First-principles data

HCO adsorbed on Ru(10-15) precovered with 0.6 cymene per nm², 1.69 nm² cell, cymene: p-cymene / rev-vdW-DF2 (remark: the search may have missed a lower arrangement of the layer) / sum of net atomic Bader charges over the adsorbate -0.85 e / adsorption-induced work function change 0.02 eV / highest harmonic vibrational frequency of the adsorbate 1942 cm^-1
atomic H adsorbed on Mo(110) precovered with 7.1 Cl per nm², 1.12 nm² cell / rev-vdW-DF2 / sum of net atomic Bader charges over the adsorbate -0.41 e / adsorption-induced work function change 0.11 eV / highest harmonic vibrational frequency of the adsorbate 1242 cm^-1